Calculations on the reaction Si-O + HBr → Si-Br + H-O of one molecule with one Si-O bond in Si32C16O48H32 supercell representing OSG (SiCOH) with one CH2 bridge per three oxygen bridges (single typical site: bond length 1.6 Å, Si under attack with 4 O neighbors, departing O with 2 Si neighbors and a bond angle of 158°) with PBE0-D3(BJ) on r2SCAN+rVV10 geometries (remark: the glass is a bond-switching model; the attacked bond doesn't fully break) yield a calculated transition-state band gap at Γ of 5.18 eV and a calculated Γ-point band gap of the product supercell of 6.43 eV. With r2SCAN+rVV10, we obtain for the reaction Hf-O + H2O → Hf-OH + H-O of one molecule with one Hf-O bond in amorphous phase of Hf2Si2O5N2 (one bond chosen for a low-lying TS, d(Hf–O) = 2.21 Å, ∠Hf–O–Hf = 99° and 137° from this bond, 6 O on the attacked Hf, 3 Hf on the leaving O) (remark: a learned potential made the glass; the attacked bond doesn't fully break) a calculated transition-state band gap at Γ of 3.30 eV and a calculated Γ-point band gap of the product supercell of 3.31 eV. With PBE0-D3(BJ) on r2SCAN+rVV10 geometries, we obtain for the reaction Ta-O + H2O → Ta-OH + H-O of one molecule with one Ta-O bond in amorphous phase of Ta2O5 (a single typical 2.05 Å bond between the attacked Ta (bound to 6 O) and the leaving O (bound to 3 Ta, angles to the bond 108° and 124°)) (remark: a learned potential made the glass; the attacked bond doesn't fully break; a higher saddle may lie on the way) a calculated transition-state band gap at Γ of 5.48 eV. Calculations on the reaction Zr-O + H2O → Zr-OH + H-O of one molecule with one Zr-O bond in amorphous Zr2Al2O7 (at one 1.97 Å bond picked for a low product, with the attacked Zr bonded to 6 O, and the leaving O to 3 Zr at angles of 104° and 146° to the bond) with PBE0-D3(BJ) on r2SCAN+rVV10 geometries (remark: a learned potential made the glass) yield a calculated supercell bandgap at the Γ point prior to insertion of the molecule of 6.20 eV. Calculations on the reaction Si-CH3 + NH3 → Si-NH2 + CH4 of one molecule with one Si-CH3 bond in non-crystalline SiC hydrogenated to 42 at.% H (cell formula Si40C44H60) (one Si–C bond (1.85 Å, chosen for a low saddle-point energy), Si under attack 4-fold coordinated by C, leaving C shared by 3 H and 1 Si at 105°, 111° and 116° to the bond) with PBE0-D3(BJ) on r2SCAN+rVV10 geometries (remark: the glass is a bond-switching model) yield a calculated supercell bandgap at the Γ point prior to insertion of the molecule of 4.57 eV, a calculated zone-centre energy gap of the cell before the neighbouring molecule reacts of 4.55 eV, a calculated transition-state band gap at Γ of 4.52 eV and a calculated Γ-point band gap of the product supercell of 4.57 eV. Calculations on the reaction Al-O + H2O → Al-OH + H-O of one molecule with one Al-O bond in amorphous HfAl2O5 (at one 1.96 Å bond picked as typical, with the attacked Al bonded to 6 O, and the leaving O to 4 Al at angles of 92°, 102° and 166° to the bond) with PBE0-D3(BJ) on r2SCAN+rVV10 geometries (remark: a learned potential made the glass) yield a calculated supercell bandgap at the Γ point prior to insertion of the molecule of 6.58 eV. Calculations on the reaction Si-CH3 + H2 → Si-H + CH4 of one molecule with one Si-CH3 bond in organosilicate glass (SiCOH) with one methyl group to three Si (modelled as Si30C10O55H30) (at one 1.83 Å bond picked as typical, with the attacked Si bonded to 3 O and 1 C, and the leaving C to 3 H and 1 Si at angles of 109°, 111° and 113° to the bond) with PBE0-D3(BJ) on r2SCAN+rVV10 geometries (remark: the glass is a bond-switching model) yield a calculated supercell bandgap at the Γ point prior to insertion of the molecule of 8.08 eV, a calculated zone-centre energy gap of the cell before the neighbouring molecule reacts of 8.14 eV, a calculated transition-state band gap at Γ of 6.53 eV and a calculated Γ-point band gap of the product supercell of 8.08 eV. Calculations on the reaction Si-N + NH3 → Si-NH2 + H-N of one molecule with one Si-N bond in amorphous phase of Si3N4 (a single typical 1.74 Å bond between the attacked Si (bound to 4 N) and the leaving N (bound to 3 Si, angles to the bond 118° and 124°)) with PBE0-D3(BJ) on r2SCAN+rVV10 geometries (remark: a learned potential made the glass; the highest of 2 saddles; the attacked bond doesn't fully break; a higher saddle may lie on the way) yield a calculated transition-state band gap at Γ of 4.83 eV. Calculations on the reaction Si-N + HBr → Si-Br + H-N of one molecule with one Si-N bond in hydrogenated amorphous silicon carbonitride (SiCN:H) with 39% H (modelled as Si36N22C28H54) (at one 1.77 Å bond picked for a low transition state, with the attacked Si bonded to 1 H, 1 N and 2 C, and the leaving N to 1 H and 2 Si at angles of 114° and 121° to the bond) with PBE0-D3(BJ) on r2SCAN+rVV10 geometries (remark: the glass is a bond-switching model; the highest of 2 saddles) yield a calculated transition-state band gap at Γ of 5.62 eV. Calculations on the reaction Al-N + NH3 → Al-NH2 + H-N of one molecule with one Al-N bond in amorphous AlN (at one 1.84 Å bond picked as typical, with the attacked Al bonded to 4 N, and the leaving N to 4 Al at angles of 85°, 126° and 129° to the bond) with PBE0-D3(BJ) on r2SCAN+rVV10 geometries (remark: a learned potential made the glass; the attacked bond doesn't fully break) yield a calculated transition-state band gap at Γ of 4.58 eV and a calculated Γ-point band gap of the product supercell of 4.59 eV. With PBE0-D3(BJ) on r2SCAN+rVV10 geometries, we obtain for the reaction B-N + HF → B-F + H-N of one molecule with one B-N bond in non-crystalline sp² BN (one bond chosen for a low-lying TS, d(B–N) = 1.48 Å, ∠B–N–B = 102° and 143° from this bond, 3 N on the attacked B, 3 B on the leaving N) (remark: the glass is a bond-switching model; the highest of 2 saddles; the H passes by way of another atom) a calculated transition-state band gap at Γ of 4.07 eV. Calculations on the reaction Si-O + H2O → Si-OH + H-O of one molecule with one Si-O bond in amorphous phase of CaMgSi2O6 (one scissile bond (1.61 Å, chosen for a low TS), attacked Si center bound to 4 O, leaving-group O to 1 Si and 3 Ca at 94°, 105° and 136° to the scissile bond) with PBE0-D3(BJ) on r2SCAN+rVV10 geometries (remark: a learned potential made the glass) yield a calculated supercell bandgap at the Γ point prior to insertion of the molecule of 6.69 eV and a calculated zone-centre energy gap of the cell before the neighbouring molecule reacts of 6.69 eV. With r2SCAN+rVV10, we obtain for the reaction Zr-O + H2O → Zr-OH + H-O of one molecule with one Zr-O bond in amorphous phase of ZrSiO4 (one bond chosen for a low-lying TS, d(Zr–O) = 2.07 Å, ∠Zr–O–Zr = 99° and 155° from this bond, 5 O on the attacked Zr, 3 Zr on the leaving O) (remark: a learned potential made the glass; the attacked bond doesn't fully break) a calculated transition-state band gap at Γ of 4.28 eV and a calculated Γ-point band gap of the product supercell of 4.20 eV. With r2SCAN+rVV10, we obtain for the reaction Si-N + H2O → Si-OH + H-N of one molecule with one Si-N bond in amorphous phase of Si4O5N2 (for one typical Si–N bond of length 1.73 Å, Si bound to 2 O and 2 N, departing N bound to 3 Si, Si–N–Si angles of 107° and 129° to this bond) (remark: a learned potential made the glass; the attacked bond doesn't fully break) a calculated transition-state band gap at Γ of 4.78 eV and a calculated Γ-point band gap of the product supercell of 4.68 eV. With PBE0-D3(BJ) on r2SCAN+rVV10 geometries, we obtain for the reaction Si-O + H2S → Si-SH + H-O of one molecule with one Si-O bond in amorphous SiO2 (at one 1.62 Å bond picked as typical, with the attacked Si bonded to 4 O, and the leaving O to 2 Si at an angle of 142° to the bond) (remark: a learned potential made the glass) a calculated supercell bandgap at the Γ point prior to insertion of the molecule of 8.30 eV, a calculated zone-centre energy gap of the cell before the neighbouring molecule reacts of 6.13 eV, a calculated transition-state band gap at Γ of 6.48 eV and a calculated Γ-point band gap of the product supercell of 6.19 eV. Calculations on the reaction P-O + NH3 → P-NH2 + H-O of one molecule with one P-O bond in BPSG with an atomic ratio B:P:Si = 3:2:14 (modeled as Si28B6P4O75) (single site chosen for low TS energy, bond length: 1.56 Å, attacked P coordination: 4 O, leaving O coordination: 1 B + 1 P, bond angle at that O: 110°) with PBE0-D3(BJ) on r2SCAN+rVV10 geometries (remark: the glass is a bond-switching model; the highest of 2 saddles) yield a calculated transition-state band gap at Γ of 7.07 eV. With PBE0-D3(BJ) on r2SCAN+rVV10 geometries, we obtain for the reaction Ga-O + HF → Ga-F + H-O of one molecule with one Ga-O bond in amorphous InGaZnO4 (at one 2 Å bond picked for a low transition state, with the attacked Ga bonded to 5 O, and the leaving O to 2 Ga and 2 In at angles of 93°, 100° and 121° to the bond) (remark: a learned potential made the glass; the molecule splits at another bond first; the attacked bond doesn't fully break) a calculated Γ-point band gap of the product supercell of 3.37 eV. With PBE0-D3(BJ) on r2SCAN+rVV10 geometries, we obtain for the reaction Si-N + HF → Si-F + H-N of one molecule with one Si-N bond in amorphous SiBCN with 8% H (modelled as Si28B24N54C8H10) (at one 1.83 Å bond picked for a low product, with the attacked Si bonded to 3 N and 1 C, and the leaving N to 1 B and 2 Si at angles of 97° and 127° to the bond) (remark: the glass is a bond-switching model; this glass's gap and easiest reactions may be those of defects) a calculated supercell bandgap at the Γ point prior to insertion of the molecule of 4.09 eV, a calculated zone-centre energy gap of the cell before the neighbouring molecule reacts of 4.10 eV, a calculated transition-state band gap at Γ of 4.09 eV and a calculated Γ-point band gap of the product supercell of 4.01 eV. Calculations on the reaction Si-C + HF → Si-F + H-C of one molecule with one Si-C bond in amorphous SiOCN with 11% H (modelled as Si40O40N18C10H14) (at one 1.98 Å bond picked for a low transition state, with the attacked Si bonded to 2 O, 1 N and 1 C, and the leaving C to 2 H and 2 Si at angles of 97°, 109° and 140° to the bond) with PBE0-D3(BJ) on r2SCAN+rVV10 geometries (remark: the glass is a bond-switching model) yield a calculated supercell bandgap at the Γ point prior to insertion of the molecule of 6.46 eV, a calculated zone-centre energy gap of the cell before the neighbouring molecule reacts of 6.51 eV, a calculated transition-state band gap at Γ of 6.46 eV and a calculated Γ-point band gap of the product supercell of 6.57 eV. With PBE0-D3(BJ) on r2SCAN+rVV10 geometries, we obtain for the reaction Si-H + HBr → Si-Br + H2 of one molecule with one Si-H bond in hydrogenated amorphous silicon nitride (SiN:H) with 20% H (modelled as Si44N62H26) (at one 1.47 Å bond picked for a low transition state, with the attacked Si bonded to 1 H and 3 N, and the leaving H to 1 Si) (remark: the glass is a bond-switching model) a calculated supercell bandgap at the Γ point prior to insertion of the molecule of 5.73 eV. Calculations on the reaction Ta-N + H2O → Ta-OH + H-N of one molecule with one Ta-N bond in amorphous phase of Ta3N5 (a single typical 1.91 Å bond between the attacked Ta (bound to 4 N) and the leaving N (bound to 3 Ta, angles to the bond 109° and 133°)) with r2SCAN+rVV10 (remark: a learned potential made the glass) yield a calculated supercell bandgap at the Γ point prior to insertion of the molecule of 1.68 eV. With PBE0-D3(BJ) on r2SCAN+rVV10 geometries, we obtain for the reaction B-O + H2O → B-OH + H-O of one molecule with one B-O bond in BSG oxide with a 4:15 B-to-Si atomic ratio (simulation cell Si30B8O72) (at a representative 1.36 Å B–O bond, attacked B coordinated by 3 O, leaving O by 1 B and 1 Si, B–O–Si angle 150°) (remark: the glass is a bond-switching model) a calculated supercell bandgap at the Γ point prior to insertion of the molecule of 8.24 eV, a calculated zone-centre energy gap of the cell before the neighbouring molecule reacts of 8.01 eV, a calculated transition-state band gap at Γ of 8.09 eV and a calculated Γ-point band gap of the product supercell of 8.28 eV. Calculations on the reaction Si-O + H2O → Si-OH + H-O of one molecule with one Si-O bond in amorphous phase of La2Si2O7 (attack at Si with 4 O nearest neighbors, breaking a typical 1.6 Å bond to O, which has 1 Si and 2 La neighbors and bond angles of 124° and 134° with that bond) with r2SCAN+rVV10 (remark: a learned potential made the glass) yield a calculated supercell bandgap at the Γ point prior to insertion of the molecule of 4.90 eV, a calculated zone-centre energy gap of the cell before the neighbouring molecule reacts of 4.84 eV and a calculated Γ-point band gap of the product supercell of 4.85 eV. With PBE0-D3(BJ) on r2SCAN+rVV10 geometries, we obtain for the reaction Na-O + H2O → Na-OH + H-O of one molecule with one Na-O bond in amorphous phase of Na2Si2O5 (one representative site: d(Na–O) = 2.33 Å, attacked Na neighbors 5 O, leaving O neighbors 1 Si + 3 Na, ∠Na–O–X = 94°, 101°, 113° from this bond) (remark: a learned potential made the glass) a calculated supercell bandgap at the Γ point prior to insertion of the molecule of 6.00 eV and a calculated zone-centre energy gap of the cell before the neighbouring molecule reacts of 6.09 eV. Calculations on the reaction Si-O + H2O → Si-OH + H-O of one molecule with one Si-O bond in porous organosilicate glass (SiCOH) with a CH3:Si ratio of 2:3 (Si27C18O45H54 model) (for one representative 1.63 Å Si–O bond, attacked Si coordinated by 3 O and 1 C, leaving O by 2 Si, Si–O–Si angle 134°) with PBE0-D3(BJ) on r2SCAN+rVV10 geometries (remark: the glass is a bond-switching model) yield a calculated supercell bandgap at the Γ point prior to insertion of the molecule of 7.82 eV, a calculated zone-centre energy gap of the cell before the neighbouring molecule reacts of 7.87 eV, a calculated transition-state band gap at Γ of 7.35 eV and a calculated Γ-point band gap of the product supercell of 7.86 eV. With PBE0-D3(BJ) on r2SCAN+rVV10 geometries, we obtain for the reaction Si-O + H2O → Si-OH + H-O of one molecule with one Si-O bond in amorphous phase of Si2N2O (for one representative 1.64 Å Si–O bond, attacked Si coordinated by 1 O and 3 N, leaving O by 2 Si, Si–O–Si angle 114°) (remark: a learned potential made the glass) a calculated supercell bandgap at the Γ point prior to insertion of the molecule of 4.96 eV and a calculated zone-centre energy gap of the cell before the neighbouring molecule reacts of 5.01 eV. Calculations on the reaction Si-N + H2 → Si-H + H-N of one molecule with one Si-N bond in hydrogenated silicon-rich silicon nitride (SRN, a-SiN:H, H atomic fraction 13%) represented by Si52N56H16 (at one 1.79 Å bond picked for a low product, with the attacked Si bonded to 3 N and 1 Si, and the leaving N to 3 Si at angles of 111° and 128° to the bond) with PBE0-D3(BJ) on r2SCAN+rVV10 geometries (remark: the glass is a bond-switching model) yield a calculated supercell bandgap at the Γ point prior to insertion of the molecule of 4.08 eV, a calculated zone-centre energy gap of the cell before the neighbouring molecule reacts of 4.07 eV, a calculated transition-state band gap at Γ of 4.07 eV and a calculated Γ-point band gap of the product supercell of 3.97 eV. Calculations on the reaction Zr-O + HCl → Zr-Cl + H-O of one molecule with one Zr-O bond in amorphous phase of ZrO2 (single 2 Å bond picked for low TS energy, attacked Zr 6-fold coordinated by O, leaving O 2-fold coordinated by Zr, bond angle at that O 146°) with PBE0-D3(BJ) on r2SCAN+rVV10 geometries (remark: a learned potential made the glass; the molecule falls apart with next to no barrier; the attacked bond doesn't fully break) yield a calculated Γ-point band gap of the product supercell of 5.84 eV. Calculations on the reaction Al-O + HCl → Al-Cl + H-O of one molecule with one Al-O bond in amorphous phase of Al2O3 (one bond chosen for a low-lying TS, d(Al–O) = 1.77 Å, ∠Al–O–Al = 91° and 138° from this bond, 4 O on the attacked Al, 3 Al on the leaving O) with PBE0-D3(BJ) on r2SCAN+rVV10 geometries (remark: a learned potential made the glass; the molecule falls apart with next to no barrier; the attacked bond doesn't fully break) yield a calculated Γ-point band gap of the product supercell of 6.34 eV. Calculations on the reaction Si-O + NH3 → Si-NH2 + H-O of one molecule with one Si-O bond in amorphous phase of Al2SiO5 (one scissile bond (1.57 Å, chosen for a low TS), attacked Si center bound to 4 O, leaving-group O to 1 Si and 1 Al at 147° to the scissile bond) with PBE0-D3(BJ) on r2SCAN+rVV10 geometries (remark: a learned potential made the glass) yield a calculated supercell bandgap at the Γ point prior to insertion of the molecule of 6.51 eV and a calculated zone-centre energy gap of the cell before the neighbouring molecule reacts of 6.35 eV. With r2SCAN+rVV10, we obtain for the reaction Si-O + HCl → Si-Cl + H-O of one molecule with one Si-O bond in amorphous SiO2 with one OH group to six Si (modelled as Si36O75H6) (at one 1.61 Å bond picked for a low transition state, with the attacked Si bonded to 4 O, and the leaving O to 2 Si at an angle of 140° to the bond) (remark: the glass is a bond-switching model; the highest of 2 saddles; a higher saddle may lie on the way) a calculated transition-state band gap at Γ of 5.72 eV. With PBE0-D3(BJ) on r2SCAN+rVV10 geometries, we obtain for the reaction Si-C + H2O → Si-OH + H-C of one molecule with one Si-C bond in hydrogenated amorphous SiCN with 21 atomic percent hydrogen (simulated as Si46N32C26H28) (at one 1.92 Å Si–C linkage selected for a low-energy saddle point, target Si bonded to 2 N and 2 C, leaving C to 1 H and 3 Si, with Si–C–X angles of 84°, 111° and 113°) (remark: the glass is a bond-switching model; this glass's gap and easiest reactions may be those of defects) a calculated supercell bandgap at the Γ point prior to insertion of the molecule of 3.26 eV, a calculated zone-centre energy gap of the cell before the neighbouring molecule reacts of 3.18 eV and a calculated Γ-point band gap of the product supercell of 3.42 eV.